reaction Al(CH3CH(CH2)CH3)3Cl* + Ti(N(CH3)2)2Cl* → Ti(CH3CH(CH2)CH3)(N(CH3)2)2Cl* + Al(CH3CH(CH2)CH3)2Cl* on Al-terminated γ-TiAl(110) by harmonic transition-state theory on optB88-vdW//rev-vdW-DF2 (remark: the same calculation in rev-vdW-DF2 missed its lab check on barriers; a lower minimum lies just before the saddle) → 200 °C forward rate constant per site at unit coverages, log10(k/s⁻¹) -5.0, 300 °C forward rate constant per site at unit coverages, log10(k/s⁻¹) -2.1, 400 °C forward rate constant per site at unit coverages, log10(k/s⁻¹) 0.0
surface decomposition of SiClF2* to SiF2* + Cl* on the Si termination of tetragonal-phase WSi2(112) by harmonic transition-state theory on optB88-vdW//rev-vdW-DF2 (remark: the same calculation in rev-vdW-DF2 missed its lab check on barriers; the saddle has no imaginary mode on a rigid slab; the surface itself rearranges) → log10 of the forward rate coefficient in s⁻¹ at 200 °C 9.3, log10 of the forward rate coefficient in s⁻¹ at 300 °C 9.8, log10 of the forward rate coefficient in s⁻¹ at 400 °C 10.2, log10 of the reverse rate constant in s⁻¹ at 300 °C, per site at unit coverages 8.4
cyclo[C(CH(CH3)2)CHCC(CH3)(O)CHCH]* → cyclo[C(CH(CH2)(CH3))CHCC(CH3)(O)CHCH]* + H* on Ru(10-15) by harmonic transition-state theory on RPBE//rev-vdW-DF2 → log10 of the forward rate coefficient in s⁻¹ at 200 °C 9.5, log10 of the forward rate coefficient in s⁻¹ at 300 °C 10.1, log10 of the forward rate coefficient in s⁻¹ at 400 °C 10.5, log10 of the reverse rate constant in s⁻¹ at 300 °C, per site at unit coverages 6.3
decomposition SiFI3* → SiFI2* + I* over Si-terminated IrSi(011), indexed with b < a < c by harmonic transition-state theory on optB88-vdW//rev-vdW-DF2 (remark: the same calculation in rev-vdW-DF2 missed its lab check on barriers; no saddle, as the path falls straight to the products) → log10 of the forward rate coefficient in s⁻¹ at 200 °C 12.5, log10 of the forward rate coefficient in s⁻¹ at 300 °C 12.5, log10 of the forward rate coefficient in s⁻¹ at 400 °C 12.4, log10 of the reverse rate constant in s⁻¹ at 300 °C, per site at unit coverages -3.2, log10 of the reactive sticking coefficient at 300 °C 0.0
dissociation of adsorbed HCOOH into adsorbed HCOO and H on Cl-precovered Mo(110) (8.9 Cl atoms per nm²), surface cell area 1.12 nm² by harmonic transition-state theory on r²SCAN+rVV10//rev-vdW-DF2 (remark: the same calculation in rev-vdW-DF2 missed its lab check on clean surfaces' barriers; the layer rearranges into a higher form than its reference, and a lower one may exist) → log10 of the forward rate coefficient in s⁻¹ at 200 °C 8.6, log10 of the forward rate coefficient in s⁻¹ at 300 °C 9.0, log10 of the forward rate coefficient in s⁻¹ at 400 °C 9.2, log10 of the reverse rate constant in s⁻¹ at 300 °C, per site at unit coverages 5.3
ALD surface step SiH4* + Cl* → SiH3* + HCl* on the Ni-terminated δ-Ni2Si(100) slab (b < a < c convention) by harmonic transition-state theory on rev-vdW-DF2 (remark: this method missed its lab check on barriers) → 200 °C forward rate constant per site at unit coverages, log10(k/s⁻¹) 2.9, 300 °C forward rate constant per site at unit coverages, log10(k/s⁻¹) 4.7, 400 °C forward rate constant per site at unit coverages, log10(k/s⁻¹) 6.0, log10 of the reverse rate constant in s⁻¹ at 300 °C, per site at unit coverages 9.5
surface reaction CHCHCHCHC_ads → CHCHCHC_ads + CH_ads at the Al/Rh-terminated (110) surface of RhAl by harmonic transition-state theory on RPBE//rev-vdW-DF2 → log10 of the forward rate coefficient in s⁻¹ at 200 °C -5.1, log10 of the forward rate coefficient in s⁻¹ at 300 °C -1.9, log10 of the forward rate coefficient in s⁻¹ at 400 °C 0.3, log10 of the reverse rate constant in s⁻¹ at 300 °C, per site at unit coverages 4.6
reaction Rh(cod)(Cp)* → Rh(cod)* + (Cp)* on Rh(211), cod: 1,5-cyclooctadiene by harmonic transition-state theory on RPBE//rev-vdW-DF2 (remark: the reactant is unbound in this method, so this means little) → log10 of the forward rate coefficient in s⁻¹ at 200 °C 12.4, log10 of the forward rate coefficient in s⁻¹ at 300 °C 12.6, log10 of the forward rate coefficient in s⁻¹ at 400 °C 12.7
the reaction CH3O* → HCHO* + H* on Co/Si-terminated CoSi2(110) by harmonic transition-state theory on RPBE//rev-vdW-DF2 (remark: the barrier may be too low, as DFT didn't follow the whole path) → log10 of the forward rate coefficient in s⁻¹ at 200 °C -0.7, log10 of the forward rate coefficient in s⁻¹ at 300 °C 1.4, log10 of the forward rate coefficient in s⁻¹ at 400 °C 3.0, log10 of the reverse rate constant in s⁻¹ at 300 °C, per site at unit coverages 4.4
dissociation of adsorbed SiH2N(C(CH3)(NCH(CH3)2))(CH(CH3)2) into adsorbed iPr-amd and adsorbed SiH2 on Ni/Si-terminated NiSi(111), iPr-amd: N,N'-diisopropylacetamidinate by harmonic transition-state theory on rev-vdW-DF2 (remark: this method missed its lab check on barriers) → log10 of the forward rate coefficient in s⁻¹ at 200 °C 5.3, log10 of the forward rate coefficient in s⁻¹ at 300 °C 6.5, log10 of the forward rate coefficient in s⁻¹ at 400 °C 7.4, log10 of the reverse rate constant in s⁻¹ at 300 °C, per site at unit coverages 3.1
CO2(ads) → CO(ads) + O(ads) on TiN(100) with mixed N/Ti termination by harmonic transition-state theory on r²SCAN+rVV10//rev-vdW-DF2 (remark: the same calculation in rev-vdW-DF2 missed its lab check on barriers) → log10 of the forward rate coefficient in s⁻¹ at 200 °C 8.1, log10 of the forward rate coefficient in s⁻¹ at 300 °C 9.2, log10 of the forward rate coefficient in s⁻¹ at 400 °C 10.0, log10 of the reverse rate constant in s⁻¹ at 300 °C, per site at unit coverages 8.1, log10 of the reactive sticking coefficient at 300 °C 0.0
SiHCl2_ads → SiCl2_ads + H_ads on silicon-terminated TiSi2(111) with the C54 structure by harmonic transition-state theory on optB88-vdW//rev-vdW-DF2 (remark: the same calculation in rev-vdW-DF2 missed its lab check on barriers) → log10 of the forward rate coefficient in s⁻¹ at 200 °C 9.8, log10 of the forward rate coefficient in s⁻¹ at 300 °C 10.4, log10 of the forward rate coefficient in s⁻¹ at 400 °C 10.8, log10 of the reverse rate constant in s⁻¹ at 300 °C, per site at unit coverages 9.7